## RbScO2 in P63/mmc
r2SCAN meta-GGA results
Pugh's ductility index (B/G): 1.69
v<sub>l</sub>: 6.42 km/s
shear sound velocity: 3.70 km/s
Debye sound velocity v<sub>D</sub>: 4.10 km/s
Debye temperature T<sub>D</sub>: 500 K
amorphous limit of the lattice thermal conductivity: 1.3 W/(m·K)

## Ca1 Cr1 La1 Mn1 O6 in #7
r²SCAN+U results
stiffness matrix element C<sub>46</sub>: 1.4 GPa

## Ag1 Pd1 Sc1 in #63
r2SCAN meta-GGA results
mean Bader effective charge Q<sub>B</sub> of Sc: 1.59 e
mean Bader effective charge Q<sub>B</sub> of Pd: -0.79 e
mean Bader effective charge Q<sub>B</sub> of Ag: -0.81 e

## B1 Fe2 La1 Si1 in #107
r2SCAN meta-GGA results
V/N: 15.5 Å^3/atom

## Cu1 F3 Hg1 in #2
r²SCAN shifted to the HSE06 gap results
threshold energy for direct absorption of 1 per micrometer: 3.66 eV
calculated absorption threshold measured from the band-gap energy: 0.12 eV
threshold energy for direct absorption of 10 per micrometer: 5.12 eV
coefficient of direct absorption for 589 nm light: 0.00 per μm
theoretical maximum power conversion efficiency of a 0.5 μm thick solar cell from direct absorption: 0.6 %

## C2 In1 Mn4 Sn1 in #187
r2SCAN meta-GGA results
magnitude of the C spin magnetic moment with spin-orbit coupling: 0.31 μ_B

## Ti3Pd5 in P4/mmm
r2SCAN meta-GGA results
PDOS(E<sub>F</sub>) of titanium 3d orbitals per eV per atom of Ti: 0.89
PDOS(E<sub>F</sub>) of palladium 4d orbitals per eV per atom of Pd: 0.16

## Ba1 F8 Hg2 Tc1 in #2
r2SCAN meta-GGA results
shortest Tc–F bond length: 1.93 Å
shortest Hg–F bond length: 2.10 Å
shortest Ba–F bond length: 2.73 Å